DFT results

Calculations on CaAuAs (space group P63/mmc) (+1% biaxial strain in the (10-10) plane) with vdW-DF-cx yield a lowest zone-center optical phonon frequency (negative if imaginary) of -49.57 1/cm.
Calculations on Y₂CaSe₄ (space group Fd-3m) with PET-OMAD-S (machine-learned potential) yield a lowest zone-center optical phonon frequency (negative if imaginary) of 41.42 1/cm.
Calculations on NiAl₂ (space group I4/mmm) (+6.75% shear deformation between [001] and [100]) with PBEsol yield a lowest zone-center optical phonon frequency (negative if imaginary) of 166.6 1/cm.
Calculations on MgCdGe2O6 (space group R3) with PET-OMAD-S (machine-learned potential) yield a lowest zone-center optical phonon frequency (negative if imaginary) of 128.8 1/cm.
Calculations on CaGa₆ (space group Pm-3m) with MACE-MPA-0 (machine-learned potential) yield a lowest zone-center optical phonon frequency (negative if imaginary) of -39.08 1/cm.
Calculations on CaMg₂PBi (space group P3m1) (+2.4% equibiaxial strain in (11-20)) with MACE-MPA-0+D3(BJ) (machine-learned potential) yield a lowest zone-center optical phonon frequency (negative if imaginary) of 97.68 1/cm.
With EAM (force field), we obtain for Co₄Cu₃Al₇ (space group P3m1) (remark: doubtful: it relaxed to a cell whose proportions differ from the given one's by over 8%) a lowest zone-center optical phonon frequency (negative if imaginary) of 24.83 1/cm.
With SevenNet-0 (machine-learned potential), we obtain for SrCaCd₂O₄ (space group P4/mmm) a lowest zone-center optical phonon frequency (negative if imaginary) of -160.7 1/cm.
Calculations on In₂Ga₂Se₃Te (space group P3m1) with PET-OMat-S+D3(BJ) (machine-learned potential) yield a lowest zone-center optical phonon frequency (negative if imaginary) of 17.07 1/cm.
With MACE-MPA-0 (machine-learned potential), we obtain for ScVIr6B (space group F-43m) a lowest zone-center optical phonon frequency (negative if imaginary) of 71.49 1/cm.
With PBEsol, we obtain for wurtzite cadmium sulfide (space group P6₃mc) (+2% (0001) biaxial strain, out-of-plane dimension fixed) a lowest zone-center optical phonon frequency (negative if imaginary) of 46.63 1/cm.
Calculations on 4H-germanium (+2.25% equibiaxial strain in (0001)) with CHGNet 0.3.0 (machine-learned potential) yield a lowest zone-center optical phonon frequency (negative if imaginary) of 11.80 1/cm.